First-principles data

We ran LAK on r²SCAN geometries on an O atom (bonded to 4 Zn; 3.64 Å from the defect) at an O vacancy holding two H (charge 0; as two H on metals; the missing O was bonded to 4 Zn; nearest metals Zn at 1.9 Å, Zn at 1.9 Å, Zn at 2.3 Å, Zn at 2.4 Å and Zn at 3.1 Å) in a-InZnO (In:Zn = 1:5) (remark: such values missed their lab check; a learned potential made the glass) and found that its quadrupole coupling C_Q of ¹⁷O is -2.56 MHz.
We ran LDA on r²SCAN+rVV10 geometries on a ferroelectric o-phase (Pca21) ZrO2 (001) layer between two grounded C-terminated TaC (111) contacts (8 cation layers, rock-salt TaC strained to match the film, abrupt interfaces, single domain, polarization referenced to cubic fluorite) (remark: not checked against measurements; an electrode reconstructed) and found that its out-of-plane electric field in the film (negative if it opposes the polarization) is 2.0 MV/cm.
When the reaction Ir(CH2CHCH2)(CO)3* → Ir(CH2CHCH2)(CO)2* + CO* on Ir(211) precovered with 7.7 CO per nm² (1.82 nm² cell) is calculated with r²SCAN+rVV10//rev-vdW-DF2 (remark: the same calculation in rev-vdW-DF2 missed its lab check on clean surfaces' barriers), the energy of the transition state relative to the gas-phase reactant is -3.38 eV.
When Rh(CH2CHCH2)(CO)2* on Rh(100) is calculated with detailed balance with unit sticking on rev-vdW-DF2 (remark: this method missed its lab check on binding energies), the log10 of the desorption rate constant in s⁻¹ (200 °C) is -20.9, the log10 of the desorption rate constant in s⁻¹ (300 °C) is -14.0 and the log10 of the desorption rate constant in s⁻¹ (400 °C) is -9.2.
We ran PBEsol at r²SCAN's lattice on S on C's site next to a vacancy of C in 4H-SiC [P63mc] (4H polytype, charge 0, C1 symmetry) (remark: the structure may be metastable in r2SCAN) and found that its mean distance from S to 3 Si neighbours (for the defect's S) is 2.173 Å.
We ran RPBE on r²SCAN geometries on Na_i diffusion in tetragonal N2TaTi [#141] (atomically ordered alloy) (remark: not checked against measurements) and found that its migration barrier (along [100]) is 1.05 eV, its migration barrier (in all three dimensions) is 1.16 eV, its solution energy at the highest saddle (against bulk Na) is 9.39 eV, its energy of the true interstitial above the lowest form, where it takes a host atom's site is 0.45 eV and its migration barrier as a true interstitial, never resting on a host atom's site is 0.68 eV.
We ran r²SCAN+rVV10 on a C atom (in C4H12N2Ti; bonded to 3 H and N; C-N 1.44 Å; one of 3 alike) of the adsorbed product of the step Ti(NMe2)3* → Ti(NMe2)2* + NMe2* (earlier: Ti(NMe2)4 dissociates at its bond to NMe2) on adsorbate-free Cu (111) facet (at a coverage of 1.14/nm²) (remark: the product may have lower forms) and found that its shortest bond length C-H is 1.09 Å, its longest bond length C-H is 1.10 Å and its height above the adsorbate-free surface's top heavy atom is 3.3 Å.
When P vacancy point defect near the junction of GaAs(001) and In0.5Ga0.5P lattice-coherent with it in the plane (z = 0.7 Å into In0.5Ga0.5P, with z = 0 at interface 1, site surrounded by 3 Ga and 1 In nearest neighbours) is calculated with hybrid DFT (HSE06) (remark: one site in one model; one charge is only metastable; this method missed its lab check; includes rebonding), the mass-weighted displacement ΔQ between the charge states (+3/+1) is 15.4 amu^½ Å.
We ran DFT (r2SCAN) on interstitial H neighboring a substitutional S impurity at the P site in indium monophosphide (defect charge of 0) and found that its Bader charge of In (one atom 0.6 Å from the defect's centre) is 0.87 e, its Bader charge of P (mean over 3 atoms 2.6 Å from the defect's centre) is -0.81 e, its Bader charge of In (mean over 3 atoms 4.1 Å from the defect's centre) is 0.87 e, its Bader charge of In (mean over 3 atoms 4.2 Å from the defect's centre) is 0.89 e and its Bader charge of P (mean over 4 atoms 4.9 Å from the defect's centre) is -0.81 e.
When a single W adatom on θ-TaN(0001) carrying a complete NH layer on the next N sites is calculated with rev-vdW-DF2 (remark: an idealized termination), the distance to the nearest H atom (at the easiest hop's saddle) is 1.77 Å, the height above the clean surface's outermost atom (at the easiest hop's saddle) is 0.31 Å, the Bader charge (at the easiest hop's saddle) is 1.50 e and the magnitude of its Hirshfeld spin moment (at the easiest hop's saddle) is 1.17 μB.
We ran r²SCAN+rVV10 on the reaction SbH3(g) → SbH2* + H* (dissociative adsorption; SbH2 goes to the Ga atom and H to the Sb atom) at two bonded surface atoms (bare Ga and bare Sb) on clean GaSb (110) (1.58 nm² slab cell) and found that its zero-point correction to the activation barrier (from the adsorbed state) is -0.07 eV, its zero-point correction to the transition-state energy (relative to the separated reactants) is -0.02 eV, its zero-point correction to the adsorption energy before reaction is 0.05 eV and its zero-point correction to the reaction energy (from the separated reactants to the product) is 0.02 eV.
We ran rev-vdW-DF2 on the ScSi(010) slab with one Ta atom substituted at the Si site 2.1 Å below its Sc-terminated surface (setting with b > a > c, off-site relaxation of Ta) (remark: a host atom moved far off its site) and found that its height of Ta above the clean surface's top atoms is -1.39 Å, its displacement of Ta from the lattice site is 1.00 Å, its distance from Ta to the nearest Si is 2.58 Å, its distance from Ta to the nearest Sc is 2.74 Å, its Bader charge of Ta is -0.71 e and its largest displacement of a host atom is 1.41 Å.
We ran DD-RSH-CAM on interstitial Fe in tetragonal Al2AsSb [#115] (atomically ordered alloy) and found that its distance from the Fe atom to its nearest neighbour, Al (charge +2) is 2.75 Å and its distance from the Fe atom to its nearest neighbour, Al (charge +1) is 2.67 Å.
We ran r²SCAN ΔSCF on HSE06 geometries on a Zr atom (bonded to 6 O at 1.94 to 2.55 Å; 2.8 Å from the defect's centre; 1.8 Å into the amorphous ZrO2 from the interface) at interstitial H (charge +1; 0.9 Å into the amorphous ZrO2 from the interface) in a stack of amorphous ZrO2 on amorphous SiO2 (remark: atoms' shifts narrowly missed their lab check; one small model of the interface; includes a wider rearrangement of the stack) and found that its core-level Zr 3d binding-energy shift (relative to the mean line inside the amorphous ZrO2 without the defect) is 0.25 eV.
We ran HSE06 on r²SCAN geometries on a Ga atom (bonded to 4 O; 3.22 Å from the defect) at interstitial H (charge +1; as a hydroxyl; nearest metals Ga at 2.3 Å, Ga at 2.5 Å, Ga at 2.6 Å, Ga at 3.0 Å and Ga at 3.2 Å) in a-InGaO (In:Ga = 1:5) (remark: such values missed their lab check; a learned potential made the glass) and found that its quadrupole coupling C_Q of ⁷¹Ga is -20.6 MHz.
When an O vacancy defect neighboring a substitutional Zr impurity at the La site in hexagonal lanthanum sesquioxide [#164] (charge 0, spin 1/2, on the O site with 4 La at a mean 2.39 Å, about Cs symmetry, nucleus: Zr with 4 O at 2.06 to 2.24 Å, part of the defect and with the most spin) is calculated with hybrid DFT (HSE06) (remark: hardly checked against measurements for such a metal; this charge is never the stable one; the isotropic part lacks core polarization), the axial ⁹¹Zr hyperfine coupling b (A∥ = a + 2b) is -4.40 MHz.